DFT results

| Formula | Case | Theory | Remark | Thermochemical reaction threshold ΔE(0 K) [eV] |
|---|---|---|---|---|
| the gas-phase dissociative ionization e⁻ + PHEt → PH + C2H5⁺ + 2 e⁻ | - | PBE0-D3(BJ)//ωB97X-D3(BJ) | not checked against measurements | 10.89 |
| gas-phase electron-impact dissociative ionization BF₂(NH₂) + e⁻ → F⁺ + BF(NH₂) + 2e⁻ | - | B2GP-PLYP-D3(BJ)//ωB97X-D3(BJ) | not checked against measurements | 24.62 |
| CoH⁻ formation from gaseous CoH(CO) by electron-induced dipolar dissociation with loss of CO⁺ | - | PBE0-D3(BJ)//ωB97X-D3(BJ) | not checked against measurements; the double hybrid and the other functionals disagree; a ground state's spin is unsure | 14.91 |
| the gas-phase dissociative ionization e⁻ + HfCl3(OMe) → HfCl3 + OCH3⁺ (rearranged) + 2 e⁻ | - | ωB97M-V//ωB97X-D3(BJ) | not checked against measurements | 12.51 |
| gas-phase dissociative electron attachment e⁻ + MoMe5 → MoMe4 + CH3⁻ | - | CCSD(T)//ωB97X-D3(BJ) | not checked against measurements | 1.34 |
| the gas-phase dissociative ionization e⁻ + HfCl2(OtBu) → HfCl(OtBu)⁺ + Cl + 2 e⁻ | - | ωB97M-V//ωB97X-D3(BJ) | not checked against measurements | 11.81 |
| gas-phase dissociative electron attachment e⁻ + Ga(NMe3) → Ga⁻ + NMe3 | - | PBE0-D3(BJ)//ωB97X-D3(BJ) | not checked against measurements; an atom's spin-orbit lowering may be too small | 0.22 |
| gas-phase negative ion formation via e⁻ + SiF₂BrI → SiF₂I⁻ + Br | - | ωB97M-V//ωB97X-D3(BJ) | not checked against measurements | 0.99 |
| electron-impact ion-pair formation from gas-phase SiH₂BrI giving SiHBrI⁺ and H⁻ | - | r2SCAN-D4//ωB97X-D3(BJ) | not checked against measurements | 10.45 |
| gas-phase dissociative electron attachment e⁻ + TiCpH2 → TiCpH + H⁻ | - | ωB97M-V//ωB97X-D3(BJ) | not checked against measurements | 1.66 |
| gas-phase dissociative electron attachment e⁻ + Ge(NHMe)(NEtMe) → Ge(NEtMe) + NHMe⁻ | - | ωB97M-V//ωB97X-D3(BJ) | not checked against measurements | 2.89 |
| gas-phase negative ion formation via e⁻ + C₂H₃F → C₂H₃⁻ + F | parent molecule: fluoroethylene | ωB97M-V//ωB97X-D3(BJ) | not checked against measurements | 4.66 |
| the gas-phase dissociative electron attachment e⁻ + SnMe3(CF3) → SnMe3 + CF3⁻ | - | r2SCAN-D4//ωB97X-D3(BJ) | not checked against measurements | 1.28 |
| gas-phase DEA reaction MoSF₃ + e⁻ → MoSF₂ + F⁻ | - | CCSD(T)//ωB97X-D3(BJ) | not checked against measurements; some of this molecule's thresholds have a large triples correction | 1.24 |
| gas-phase dissociative electron attachment e⁻ + InEt2Cl → InEtCl + C2H5⁻ | - | PBE0-D3(BJ)//ωB97X-D3(BJ) | not checked against measurements | 2.63 |
| ionizing electron–Al(OH)₃ collision in the gas phase that yields the Al(OH)₂ cation, a neutral OH fragment and 2 free electrons | - | ωB97M-V//ωB97X-D3(BJ) | not checked against measurements; a structure keeps a stray imaginary mode | 12.71 |
| gas-phase dissociative ionization e⁻ + HfCp(NH2)3 → Hf(NH2)3 + Cp⁺ + 2 e⁻ | - | r2SCAN-D4//ωB97X-D3(BJ) | not checked against measurements | 12.31 |
| gas-phase dissociative electron attachment e⁻ + TiCpH → TiCp + H⁻ | - | B2GP-PLYP-D3(BJ)//ωB97X-D3(BJ) | not checked against measurements; a ground state's spin is unsure | 2.60 |
| gas-phase electron-impact dissociative ionization ReH₄ + e⁻ → H⁺ + ReH₃ + 2e⁻ | - | PBE0-D3(BJ)//ωB97X-D3(BJ) | not checked against measurements; a ground state's spin is unsure | 16.32 |
| gas-phase ion-pair formation e⁻ + TaCl4(NMe2) → TaCl3(NMe2)⁺ + Cl⁻ + e⁻ | - | PBE0-D3(BJ)//ωB97X-D3(BJ) | not checked against measurements | 6.65 |
| gas-phase negative ion formation via e⁻ + YCl₂(SH) → YCl(SH)⁻ + Cl | - | r2SCAN-D4//ωB97X-D3(BJ) | not checked against measurements | 4.18 |
| gas-phase DEA reaction AlHI₂ + e⁻ → AlI₂ + H⁻ | - | ωB97M-V//ωB97X-D3(BJ) | not checked against measurements | 2.67 |
| gas-phase ion-pair formation e⁻ + AsHMe2 → AsHMe⁺ + CH3⁻ + e⁻ | - | B2GP-PLYP-D3(BJ)//ωB97X-D3(BJ) | not checked against measurements | 11.17 |
| gas-phase dissociative ionization e⁻ + TaCl5(NMe3) → TaCl5⁺ + NMe3 + 2 e⁻ | - | ωB97M-V//ωB97X-D3(BJ) | not checked against measurements | 11.41 |
| electron-impact ion-pair formation from gas-phase TiOCl giving TiCl⁺ and O⁻ | - | CCSD(T)//ωB97X-D3(BJ) | not checked against measurements; some of this molecule's thresholds have a large triples correction | 12.83 |
| the gas-phase dissociative electron attachment e⁻ + SiEt4 → SiEt3 + C2H5⁻ | - | ωB97M-V//ωB97X-D3(BJ) | not checked against measurements | 4.09 |
| reaction PdBr(g) + e⁻ → Pd⁺(g) + Br⁻(g) + e⁻ | - | B2GP-PLYP-D3(BJ)//ωB97X-D3(BJ) | not checked against measurements; includes a large, rough spin-orbit shift | 7.42 |
| gas-phase electron-impact dissociative ionization SiOBr₂ + e⁻ → Br⁺ + SiOBr + 2e⁻ | - | PBE0-D3(BJ)//ωB97X-D3(BJ) | not checked against measurements | 15.26 |
| gas-phase ion-pair formation e⁻ + SiMe3(NMe2) → SiMe2(NMe2)⁺ + CH3⁻ + e⁻ | - | CCSD(T)//ωB97X-D3(BJ) | not checked against measurements | 9.24 |
| the gas-phase dissociative ionization e⁻ + CoOF → CoO⁺ + F + 2 e⁻ | - | CCSD(T)//ωB97X-D3(BJ) | not checked against measurements; some of this molecule's thresholds have a large triples correction | 13.75 |
| the gas-phase ion-pair formation e⁻ + RuF3(NH2) → RuF3⁻ + NH2⁺ + e⁻ | - | PBE0-D3(BJ)//ωB97X-D3(BJ) | not checked against measurements; a ground state's spin is unsure | 10.80 |
| gas-phase dissociative ionization e⁻ + SiMeBr → SiBr + CH3⁺ + 2 e⁻ | - | PBE0-D3(BJ)//ωB97X-D3(BJ) | not checked against measurements | 12.99 |